DFT results

Compound	Space group	Method	Remark	Mean electron mass [electron masses]
AlB2P3	I-4m2	r2SCAN	doubtful	0.34